{"formula": "double perovskite Sr2MgUO6", "xc": "r2SCAN", "highest polar longitudinal frequency [cm-1]": 689}
{"formula": "BaCaVF6", "sg": "#163", "xc": "r2SCAN+U and HSE06", "highest polar longitudinal frequency [cm-1]": 487}
{"formula": "Sr2Hf3S8", "sg": "#12", "xc": "r2SCAN and r2SCAN+rVV10", "highest polar longitudinal frequency [cm-1]": 363}
{"formula": "Tl3SbS4", "sg": "#2", "xc": "r2SCAN and r2SCAN+rVV10", "highest polar longitudinal frequency [cm-1]": 382}
{"formula": "Sr2RhF7", "sg": "#14", "xc": "r2SCAN", "highest polar longitudinal frequency [cm-1]": 574}
{"formula": "CaLa2TiO6", "sg": "P21/c", "xc": "r2SCAN", "highest polar longitudinal frequency [cm-1]": 654}
{"formula": "SrLa2O4", "sg": "#62", "xc": "r2SCAN", "highest polar longitudinal frequency [cm-1]": 568}
{"formula": "Sr2InWO6", "sg": "#14", "xc": "r2SCAN+U and HSE06", "highest polar longitudinal frequency [cm-1]": 746}